Computed values

rev-vdW-DF2 predicts that the band of the O-C stretch of CH3 bonded to O (the 3rd highest in wavenumber of 3 such; one mode per cell) at the reacting site before the step O-Hf(OMe)3* → O-HfH(OMe)2* + H2C=O (earlier: Hf(OMe)4 monomer binds at O-H and loses OMe as MeOH) on α-cristobalite SiO$_{2}$(101) surface with 4.9 single silanol groups per nm² (slab model with a cell area of 1.6 nm²) has a mean length of the stretching bonds of 1.431 Å. r2SCAN+rVV10 gives the band of the C-H stretch of CH2 bonded to two C (the lower in wavenumber of 2 such; one mode per cell) at the reacting site after the step Ru(chd)(CO)3 → Ru(chd)(CO)2* + CO (chd = 1,3-cyclohexadiene) on hydroxylated α-Al$_{2}$O$_{3}$(0001) surface with 15.3 bridging OH groups per nm² (slab model with a cell area of 1.4 nm²) (remark: the product may have lower forms) a mean length of the stretching bonds of 1.098 Å and a Cartesian force constant between the bond's two atoms (along the bond) of 28.3 eV/Å². rev-vdW-DF2 gives the band of the antisymmetric Hf-O stretch of OH bonded to two Hf (one mode per cell) at the reacting site after the step O-H* + HfI4 → O-HfI3* + HI on hydroxylated monoclinic HfO$_{2}$(-111) with terminal and bridging OH densities of 2.3 and 2.3 nm⁻² respectively (slab model with a cell area of 1.3 nm²) (remark: the product may have lower forms) a mean length of the stretching bonds of 2.114 Å. PBEsol predicts that the band of the C-H stretch of CH2 bonded to C and two Ru (the higher in wavenumber of 2 such; one mode per cell) at the reacting site after the step ZnEt2 → ZnEt* + Et* on p(2×2)-O on Ru(0001) at a quarter monolayer in hcp hollows (slab model with a cell area of 1.0 nm²) (remark: the product may have lower forms) has a mean length of the stretching bonds of 1.107 Å. r2SCAN+rVV10 predicts that the band of the symmetric Si-N stretch of NH bonded to two Si (mixed with the motion of the slab's own bonds; one mode per cell) at the reacting site after the step N-H* + SiCl4 → N-SiCl3* + HCl on β-phase Si$_{3}$N$_{4}$ (0001) surface with areal densities of 6.0 NH$_{2}$/nm² and 6.0 NH/nm² (slab model with a cell area of 1.5 nm²) (remark: the product may have lower forms) has a mean length of the stretching bonds of 1.725 Å and a Cartesian force constant between the bond's two atoms (along the bond) of 18.5 eV/Å². PBEsol gives the band of the Ga-O stretch of OH bonded to Ga (4 modes per cell) at the reacting site after the step O-H* + MoO2Cl2 → O-MoO2Cl* + HCl on GaAs(110) surface with each top-layer Ga capped by one OH and each top-layer As by one H (slab model with a cell area of 1.4 nm²) (remark: the product may have lower forms) a mean length of the stretching bonds of 1.818 Å. r2SCAN+rVV10 predicts that the band of the Si-Cl stretch of Cl bonded to Si (mixed with the motion of the slab's own bonds; one mode per cell) at the reacting site after the step SiCl4(g) → SiCl3* + Cl* (at two bonded surface atoms (bare Si and bare Si)) on H/Si(110) (H-capped everywhere but the reacting site) (slab model with a cell area of 1.3 nm²) (remark: the product may have lower forms) has a mean length of the stretching bonds of 2.087 Å, a Cartesian force constant between the bond's two atoms (along the bond) of 12.7 eV/Å² and a share of the named motion in the band of 67 %. r2SCAN+rVV10 predicts that the band of the C-H stretch of CH3 bonded to N (the lower in wavenumber of 2 such; 3 modes per cell) at the reacting site after the step Hf(NMe2)4 → Hf(NMe2)3* + NMe2* on bare (111)-oriented Ir (slab model with a cell area of 1.0 nm²) (remark: the product may have lower forms) has a mean length of the stretching bonds of 1.103 Å and a Cartesian force constant between the bond's two atoms (along the bond) of 26.6 eV/Å². rev-vdW-DF2 gives the band of the Si-H stretch of SiH2 bonded to N and O (the higher in wavenumber of 2 such; one mode per cell) at the reacting site before the step O-SiH2(NHtBu)* + H2O → O-SiH2(OH)* + tBuNH2 (earlier: SiH2(NHtBu)2 binds at O-H and loses NHtBu as tBuNH2) on a-InGaZnO$_{4}$ surface at a coverage of 6.9 OH/nm² (slab model with a cell area of 1.2 nm²) (remark: one small patch, and a learned potential made the glass) a mean length of the stretching bonds of 1.487 Å. rev-vdW-DF2 predicts that the band of the free S-H stretch of hydrogen-bonded SH2 bonded to Zn (one mode per cell) at the reacting site after the step S-H* + HfCl4 → S-HfCl3* + HCl on cubic (zinc-blende) ZnS(110) with H$_{2}$S adsorbed two-thirds molecularly and one-third dissociatively as SH and H, at one molecule per surface Zn site (slab model with a cell area of 1.2 nm²) (remark: the product may have lower forms) has a mean length of the stretching bonds of 1.363 Å. r2SCAN+rVV10 gives the band of the symmetric Mo-O stretch of O bonded to Mo (one mode per cell) at the reacting site after the step O-H* + MoO2Cl2 → O-MoO2Cl* + HCl on TiN(111) with a full layer of O on the sites of the next N layer and H on one O in three (slab model with a cell area of 0.9 nm²) (remark: an idealized termination; the product may have lower forms) a mean length of the stretching bonds of 1.703 Å and a Cartesian force constant between the bond's two atoms (along the bond) of 45.5 eV/Å².